Computed values

| Crystal | Space group | Case | Method | Remark | Hole mass (harmonic mean over directions) [m_e] |
|---|---|---|---|---|---|
| trigonal Cu3Lu3S5Se | P31m | - | DFT-PBEsol | - | 0.383 |
| Cs4Mg2Cd2Sb3As | Fmm2 | at 2 GPa | DFT-r2SCAN | - | 0.424 |
| trigonal BiSnTe3 | P-31m | - | r2SCAN+D3(BJ) | doubtful: the gap is so narrow that the bands may be inverted | 0.237 |
| monoclinic C6H11F6N2P | P2_1/c | - | r2SCAN+D3(BJ) | doubtful | 7.100 |
| CS2 | P42/mnm | at 1 GPa | r2SCAN+rVV10 | doubtful | 0.876 |
| rhombohedral GePb4Se3Te2 | R-3m | at the lattice parameters of Pb4SnSe3Te2 | r2SCAN+rVV10 | doubtful | 0.122 |
| monoclinic benzene (C6H6) | - | ε_biax = -1.5% in the (001) plane | rVV10 | doubtful | 2.434 |
| SrZnYTaO6 | F-43m | - | PBEsol+U | doubtful | 0.686 |
| rhombohedral As2S2Se | R-3m | +1.5% (0001) biaxial strain, out-of-plane dimension fixed | DFT (LDA) | - | 0.637 |
| cubic aluminium nitride (AlN) | F-43m | - | DFT (LDA) | doubtful | 0.689 |
| Bi6O8Se | R-3 | - | HLE16 | doubtful | 2.171 |
| rhombohedral Cr2KO8RbSr | R3m | ε_biax = +3% in the (0001) plane | DFT-r2SCAN | doubtful | 3.282 |
| triclinic HKO3Te | P-1 | - | TM | - | 2.998 |
| monoclinic C7H3F2As | P2_1/m | external pressure of 4 GPa | DFT (LDA) | - | 1.945 |
| rhombohedral carbon dioxide (CO2) | R-3c | external pressure of 1 GPa | PBEsol+D4 | doubtful | 4.332 |
| rhombohedral HgMg3Te5Zn | R3m | - | DFT-r2SCAN | - | 0.269 |